Calculated properties

crystal; functional; remark; result
a-Fe81P19 (at.%); r2SCAN; a learned potential made the glass; Young's modulus 127.157 GPa
amorphous W64Y36; r2SCAN; a learned potential made the glass; Young's modulus 73.856 GPa
a-Mo43Ta35W22 (at.%); r2SCAN; a learned potential made the glass; Young's modulus 144.027 GPa
amorphous Fe69B18Nb7Ge6; r2SCAN; "a learned potential made the glass; the density missed its lab check"; "Young's modulus 146.179 GPa; mean coordination by solid-angle shells 12.025; mean bond length by solid-angle shells 2.513 Å"
amorphous W70Si16P14; r2SCAN; a learned potential made the glass; Young's modulus 191.845 GPa
a-Cu67Zr33 (at.%); r2SCAN; "a learned potential made the glass; the density missed its lab check"; "Young's modulus 73.826 GPa; mean coordination by solid-angle shells 11.967; mean bond length by solid-angle shells 2.773 Å"
a-Fe67Ta6B27 (at.%); r2SCAN; "a learned potential made the glass; the density missed its lab check"; "Young's modulus 159.604 GPa; mean coordination by solid-angle shells 12.070; mean bond length by solid-angle shells 2.459 Å"
amorphous Fe89Ta11; r2SCAN; a learned potential made the glass; Young's modulus 132.129 GPa